First-principles data

When the V_Sn× defect in Sn₂Ga₃PtY₃ (space group #157) (27-atom cell, chemical potentials of the pure elements) is calculated with r2SCAN+SOC (remark: doubtful: it includes the strain energy of another functional's geometry), the ΔE_f is 1.21 eV.

We ran PBEsol on the Bi_Si defect in YKSiS₄ (space group #4) (1 of 4 replaced) and found that its total spin magnetic moment of the cell is 1 Bohr magnetons and its largest atomic spin magnetic moment is 0.265 Bohr magnetons.

We ran MACE-MPA-0 (machine-learned potential) on the V_Y× defect (3-fold site) in Y₃Se₂ (space group #166) (35-atom cell, Y-rich growth conditions) and found that its ΔE_f is 1.77 eV.

When HgMgSe2 (space group I-42d) is calculated with HSE06, the computed VBM–CBM gap is 1.67 eV.